Calculations on the CC(O)CO* fragmentation step giving CCO* + CO* on an Mo(111) slab with RPBE//rev-vdW-DF2 yield an energy barrier for the surface reaction from the adsorbed initial state of 0.51 eV. Calculations on CH3NH_ad → CH3N_ad + H_ad on Al-terminated γ-TiAl (110) with optB88-vdW//rev-vdW-DF2 (remark: the same calculation in rev-vdW-DF2 missed its lab check) yield an energy barrier for the surface reaction from the adsorbed initial state of 0.84 eV. Calculations on the reaction C2H4* → CH2CH* + H* on Si-terminated NiSi2(111) with r2SCAN+rVV10//rev-vdW-DF2 (remark: the same calculation in rev-vdW-DF2 missed its lab check) yield an energy barrier for the surface reaction from the adsorbed initial state of 1.41 eV and a transition-state level on the energy profile, with the gas-phase reactant as zero of 0.10 eV. With r2SCAN+rVV10//rev-vdW-DF2, we obtain for the elementary step CH3C(CH)(CH3)NH2* + * → CH3C(C)(CH3)NH2* + H* on Ir(111) (remark: the same calculation in rev-vdW-DF2 missed its lab check) an energy barrier for the surface reaction from the adsorbed initial state of 0.44 eV. Calculations on the elementary step SiCH3* + * → CH3* + Si* on Cu(111) with optB88-vdW//rev-vdW-DF2 (remark: the same calculation in rev-vdW-DF2 missed its lab check) yield an energy barrier for the surface reaction from the adsorbed initial state of 1.52 eV. With rev-vdW-DF2, we obtain for the reaction CNH2* → NH2* + C* on Al/Sc-terminated Al3Sc(111) (remark: this method missed its lab check) an energy barrier for the surface reaction from the adsorbed initial state of 1.25 eV. With optB88-vdW//rev-vdW-DF2, we obtain for the elementary step CHC* + * → CH* + C* on Ru(10-15) (remark: the same calculation in rev-vdW-DF2 missed its lab check) an energy barrier for the surface reaction from the adsorbed initial state of 1.32 eV. Calculations on the elementary step CHCHCCHCHC* + * → CCHCHCCHC* + H* on Co(0001) with optB88-vdW//rev-vdW-DF2 (remark: the same calculation in rev-vdW-DF2 missed its lab check) yield an energy barrier for the surface reaction from the adsorbed initial state of 0.53 eV. Calculations on the reaction SiH3SiH2* → SiH3* + SiH2* on Mo/Si-terminated tetragonal MoSi2(110) with r2SCAN+rVV10//rev-vdW-DF2 (remark: the same calculation in rev-vdW-DF2 missed its lab check; an adsorbate has partly split) yield an energy barrier for the surface reaction from the adsorbed initial state of 0.64 eV. With RPBE//rev-vdW-DF2, we obtain for the elementary step CH3C(CH)CH3* + * → CH3C(C)CH3* + H* on Rh(111) an energy barrier for the surface reaction from the adsorbed initial state of 0.11 eV. With RPBE//rev-vdW-DF2, we obtain for the reaction CpH* → (Cp)* + H* on Si-terminated PtSi(011) (axes b < a < c) (remark: a much lower path may exist) an energy barrier for the surface reaction from the adsorbed initial state of 1.39 eV and a transition-state level on the energy profile, with the gas-phase reactant as zero of 0.21 eV. Calculations on hydrogen transfer from adsorbed SiH3N(C(CH3)(NCH3))(CH3) to the Co/Si-terminated CoSi(100) surface leaving adsorbed SiH2N(C(CH3)(NCH3))(CH3) with rev-vdW-DF2 (remark: this method missed its lab check; it probably has a faster way to split) yield an energy barrier for the surface reaction from the adsorbed initial state of 0.05 eV and a transition-state level on the energy profile, with the gas-phase reactant as zero of -2.68 eV. Calculations on the reaction HI* → H* + I* on Al/Ni-terminated NiAl(110) precovered with 4.3 I per nm² (0.94 nm² cell) with r2SCAN+rVV10//rev-vdW-DF2 (remark: the same calculation in rev-vdW-DF2 missed its lab check on clean surfaces' barriers; the top lies below the separated reactants or products) yield an energy barrier for the surface reaction from the adsorbed initial state of -0.01 eV and an activation energy of the reverse reaction from the separately adsorbed products of 1.24 eV. With rev-vdW-DF2, we obtain for the decomposition of chemisorbed or physisorbed CH3N(CH3)CHCH(CH3)O to surface-bound CH3CHCHN(CH3)CH3 and O on Ni/Si-terminated NiSi(111) (remark: this method missed its lab check) an energy barrier for the surface reaction from the adsorbed initial state of 1.00 eV. With RPBE//rev-vdW-DF2, we obtain for the decomposition of chemisorbed or physisorbed Ti(NH2) to surface-bound Ti(NH) and H on N/Ti-terminated TiN(100) (remark: the barrier may be too low, as DFT didn't follow the whole path) an energy barrier for the surface reaction from the adsorbed initial state of 0.87 eV. Calculations on dissociation of adsorbed CH3NHCH2 into CH3NHCH* and H* on Si-terminated CoSi2(111) with RPBE//rev-vdW-DF2 yield an energy barrier for the surface reaction from the adsorbed initial state of 0.47 eV.